DFT results

Compound	Symmetry	Method	Formation energy [eV/atom]
LuCr2Mo5O12	P1	r²SCAN+U	-2.25